Computed values

HgBeP (P6_3/mmc) (constrained to the NaBeP lattice) was studied in DFT (PBEsol), where its calculated band gap equals 0.00 eV. Within SCAN, CdAuP (P6_3/mmc) is found to have an electronic density of states near the Fermi level (within about 0.2 eV) of 0.270 states/eV per atom. Within rigid-ion Morse (force field), Ca2ZnO3 (P-3m1) is found to have a bulk modulus B of 131 GPa. Ag2Ni (P-3m1) (constrained to the Pt2Ni lattice) was studied in r2SCAN meta-GGA, where its reflectivity at 589 nm equals 62.81 %, its index of refraction n for 589 nm light equals 2.311, its optical extinction coefficient at a wavelength of 589 nm equals 3.728, its index of refraction n for 193 nm light equals 1.181 and its optical extinction coefficient at a wavelength of 193 nm equals 1.436. Ba3SrNb2O9 (P-3m1) (+2.4% uniaxial strain along [11-20]) was studied in r2SCAN meta-GGA (remark: doubtful: the result may have an error that comes from the set-up or the analysis), where its average electron effective mass equals 0.89 m0. Ru3Mo3Ni2 (P4mm) was studied in DFT (PBEsol), where its stiffness matrix element C33 equals 411.6 GPa, its stiffness matrix element C44 equals 163.0 GPa, its ν (Hill average) equals 0.297, its longitudinal wave velocity of the polycrystalline aggregate equals 6.428 km s⁻¹, its polycrystalline transverse sound velocity equals 3.456 km s⁻¹ and its elastic Debye temperature θD equals 484.1 K. MgCo2 (Fd-3m) was studied in r2SCAN meta-GGA, where its D_calc equals 5.957 g/cc, its mean nearest-neighbour distance equals 2.549 Å, its lattice constant a equals 6.819 Å and its average distance from the Co site to its 6 nearest neighbors equals 2.411 Å. Within DFT-LDA, Ca2Fe2Pb2C (C2/m) is found to have a calculated band gap of 0.00 eV. Within PET-OMat-S (machine-learned potential), MgCr3VTe8 (R3m) (remark: without LO-TO splitting) is found to have a highest phonon wavenumber at q = 0 (without LO–TO splitting) of 274 1/cm. Within r2SCAN meta-GGA, NaCrF6 (Fm-3m) is found to have a volume per atom of 16.2 Å³/atom. In3Al2PSb4 (C2) (+3% biaxial strain in (001), no Poisson relaxation) was studied in r2SCAN meta-GGA, where its calculated Eg (direct) equals 0.395 eV. Mn2SbBi (R-3m) (on the lattice of Sc2SbBi) was studied in PBEsol+DMFT, where its largest persistent d-electron local moment in the paramagnet equals 3.882 μ_B and its largest equal-time local magnetic moment of any d shell equals 3.969 μ_B. Within MACE-MPA-0 (machine-learned potential), Sr9Cd4Bi9 (Pbam) (-1% (010) biaxial strain) is found to have a volume per atom of 35.1 Å³/atom. KNaLiAu3P2 (R3m) was studied in DFT-LDA, where its calculated band gap equals 0.17 eV. Within PBEsol+DMFT, VSSe (Cm) is found to have a largest persistent d-electron local moment in the paramagnet of 0.511 μ_B, a largest equal-time local magnetic moment of any d shell of 1.838 μ_B and a quasiparticle mass renormalization of 1.508. Within DFT (PBEsol), Al3N2As (I-4m2) (+1.5% (001) biaxial strain) (remark: without LO-TO splitting) is found to have a highest phonon wavenumber at q = 0 (without LO–TO splitting) of 615 1/cm.